Cu diffusion in bulk hcp Ru by DFT (PBEsol) (remark: the same calculation in r2SCAN missed its lab check) -> Cu_Ru–V_Ru pair migration barrier 2.18 eV
InGaZnO4 quenched into the amorphous state at 270 K ps⁻¹, O atom (neighbours Zn at 1.90 Å (which has 4 O), Zn at 1.98 Å (4 O), Zn at 2.01 Å (4 O), Zn at 2.04 Å (4 O); 2.97 Å from the defect) at an O vacancy holding one H (charge +1; as H on metal; the missing O was bonded to 2 In and 2 Zn; nearest metals In at 1.9 Å, In at 2.4 Å, Zn at 2.8 Å, Zn at 2.8 Å and Zn at 3.0 Å) by HSE06 ΔSCF on r²SCAN geometries (remark: not checked against measurements; a learned potential made the glass; without the cell's charged background, about 0.2 eV higher per unit of positive charge) -> O 1s core-level binding energy shift relative to the O average in the defect-free film 0.75 eV
the transition state of the gas-phase protolysis IrCp(CO)2 + CH3OH → Ir(CH3O)(CO)2 + CpH, singlet path by ωB97X-D3(BJ) -> incipient H–C bond distance 1.26 Å, MBO of the forming H–C bond 0.62
clean Cu(111) surface, methoxo(methyl)bis(methylcyclopentadienyl)hafnium adsorbed on a full inhibitor layer of 3-hexyne (bound by hexyne → C6H9* + ½ H2; 2.7 per nm²), 1.48 nm² periodic slab model by transition-state theory on r²SCAN+rVV10 (remark: not checked against measurements; with estimated vibrations) -> Arrhenius activation energy of molecular desorption at 250 °C 0.61 eV, log10 of the pre-exponential for desorption of the adsorbed molecule without reaction, in s⁻¹, at 250 °C 18.8, log10 of the rate coefficient for molecular desorption in s⁻¹ at 150 °C 11.5, log10 of the rate coefficient for molecular desorption in s⁻¹ at 250 °C 12.9
amorphous SiO2 with 4.1 OH per nm², full inhibitor layer of 1-hexyne (bound by BuCCH + H* → C6H11*), 1.45 nm² cell, 3.4 molecules per nm² by r²SCAN+rVV10 (remark: this method missed its lab check on layers' densities and losses; one patch of a glass that a learned potential made; the slab has a lower form; this layer may not form) -> average reaction energy per molecule -1.71 eV, reaction energy of putting back the most weakly held molecule -1.56 eV
gaseous SiHCl2, name: dichlorosilyl radical by binary-encounter-Bethe (BEB) theory on Hartree-Fock orbitals with an ωB97M-V threshold (remark: not checked against measurements) -> electron-impact total ionization cross section (TICS) at 70 eV 9.51 Å², electron-impact total ionization cross section (TICS) at 100 eV 9.03 Å², electron-impact total ionization cross section (TICS) at 200 eV 6.88 Å², electron-impact total ionization cross section (TICS) at 500 eV 3.90 Å², electron-impact total ionization cross section (TICS) at 1000 eV 2.32 Å²
bare TiN(100) versus amorphous SiO2 with 4.1 OH per nm², initial uptake of W(CO)6 after the inhibitor butanethiol (100 Pa; a layer with a one-molecule gap in each cell wherever it stays), precursor at 10 Pa by transition-state theory on optB88-vdW//r²SCAN+rVV10 (no better than guessing on published processes) (remark: r2SCAN+rVV10 missed its lab check on sticking probabilities; first steps on ideal surfaces, not a film's selectivity; one patch of a glass that a learned potential made; the limits are for a further step that takes 1 s or no time; the slab has a lower form; this approach missed its lab check on selectivity; uptake on TiN(100) may be too high) -> lower limit of lg(r_TiN(100)/r_SiO2) at 350 °C -17.9, log10 of the TiN(100)/SiO2 uptake rate ratio, upper limit, at 350 °C -16.7
clean Mo(110), reaction F* + H* → HF (ligand's removal by adsorbed hydrogen; following HF → F* + H*), 1.12 nm² simulation cell by r²SCAN+rVV10 (remark: not checked against measurements) -> reaction energy with products at infinite separation 2.30 eV, ΔE_rxn (adsorbed products, before desorption) 1.89 eV, E_des (product) 0.41 eV